Computed values

- Al2 S1 Te1 (space group No. 69): r2SCAN atomic volume 25.7 A^3/atom